{"compound": "CH3C(C)CHC(C)CH3 adsorbed on N-precovered Ru(0001) with 3.9 N atoms per nm²", "system": "cell cross-section 1.02 nm^2", "method": "RPBE//rev-vdW-DF2", "remark": "the same calculation in rev-vdW-DF2 missed its lab check on clean surfaces; the layer rearranges into a higher form than its reference, and a lower one may exist; the search may have missed a lower arrangement of the layer", "formation energy referenced to gas-phase CH4 and H2 [eV]": 8.19, "change in adsorption energy relative to the clean surface (positive = weaker binding) [eV]": 1.05}
{"compound": "MoO(acac)2(OH) adsorbed on Mo(321)", "system": "acac: acetylacetonate", "method": "RPBE//rev-vdW-DF2", "remark": "the same calculation in rev-vdW-DF2 missed its lab check", "formation energy taking Mo(s), CH4(g), H2O(g) and H2(g) as the reference states [eV]": 8.51}
{"compound": "fluorine incorporated in place of oxygen in the amorphous InGaZnO4 network", "system": "E_F = E_C, μ = ½E(F2) and ½E(O2), site with original d(O–Ga) = 1.89 Å, d(O–Zn) = 2.02 Å, d(O–In) = 2.18 Å", "method": "r2SCAN", "remark": "a learned potential made the glass; not checked against measurements; one site in one model", "E_f (q = +1) [eV]": -1.19}
{"compound": "HCO adsorbed on Rh(111) precovered with 7.9 O per nm²", "system": "1.01 nm² cell", "method": "RPBE//rev-vdW-DF2", "remark": "the same calculation in rev-vdW-DF2 missed its lab check on clean surfaces; the layer rearranges into a higher form than its reference, and a lower one may exist; the search may have missed a lower arrangement of the layer", "reaction energy to form it from the gases CH4, H2O and H2 [eV]": 2.85}